Y3Zn2 in P4/mbm by r2SCAN meta-GGA → reflectance (450 nm) 41 %, reflectance (550 nm) 54 %, reflectance (633 nm) 61 %, reflectance (650 nm) 63 %
Mg2GaAl3 in R-3m by r2SCAN meta-GGA → reflectance (450 nm) 84 %, reflectance (550 nm) 83 %, reflectance (633 nm) 81 %, reflectance (650 nm) 81 %